First-principles data

clean (0001) surface of ruthenium, surface Ru atom (bonded to 9 Ru, and to O and C of the adsorbate; level with the adsorbate-free surface's top heavy atom) beside reacted RuCpEt(CO)2 (split into C8H10ORu (on Ru) and CO (on Ru)), surface coverage 0.99 nm⁻² by PBEsol ΔSCF on r2SCAN+rVV10 geometries (remark: its lab check passed, but had no case like this; other products may be lower) -> Ru 3d5/2 BE (vs. E_F, one-point calibration to experiment) 279.79 eV, binding energy offset of the ruthenium 3d5/2 photoemission peak from the substrate's own peak -0.20 eV
clean RuAl(110) surface, surface Ru atom (bonded to 6 Al and 4 Ru, and to O of the adsorbate; 0.1 Å above the adsorbate-free surface's top heavy atom) beside intact adsorbed WOCl4, surface coverage 1.00 nm⁻² by RPBE ΔSCF on r2SCAN+rVV10 geometries (remark: its lab check passed, but had no case like this; its calibration, in a metal, may not carry over; at best metastable, as a reacted form is lower) -> Ru 3d5/2 BE (vs. E_F, one-point calibration to experiment) 278.72 eV